Compound  Case  Theory  Remark  Cl-Ga distance in the product between the atoms that were meant to bond [Å]
fivefold site of GaF₃(01-12)  ligand transfer F* + BCl3 → Cl* + BFCl2, which hands Cl to a top Ga atom (originally bonded to 5 F), 2.01 nm² surface cell  r2SCAN+rVV10  the ligand ends on another atom  3.88